Simulation summary

MnTe (P63/mmc), Al on the Mn site, 1 of 18 replaced by PBEsol -> a 4.013 Å, cell length c 6.288 Å, doped-site bond distance d_avg, averaged over the 8 nearest neighbours 2.913 Å, ΔV_atom/V_atom 1.242 %
HfCoNiSi2 (I-4m2), Pd on the Co site, 1 of 5 replaced by PBEsol -> a 3.712 Å, cell length c 9.686 Å, doped-site bond distance d_avg, averaged over the 4 nearest neighbours 2.343 Å, ΔV_atom/V_atom 2.018 %
Pb2SeTe (P-1), Sb on the Se site, 1 of 8 replaced by r2SCAN (remark: doubtful: the cells may differ in a second way, such as a distortion that only some of them made, so their differences needn't come from the stated change) -> a 4.529 Å, unit-cell edge length b 7.799 Å, cell length c 7.805 Å, ΔV_atom/V_atom 1.014 %
In2Ga3N2As3 (Imm2) by PBE -> a 3.878 Å, unit-cell edge length b 3.880 Å, cell length c 26.89 Å, mass density 5.677 g/cc, mean NN distance 2.319 Å, shortest interatomic distance 2.153 Å